According to r2SCAN+rVV10, Be2In2Al2SeS7 (P1) has an atomic volume of 20.9 Å³/atom.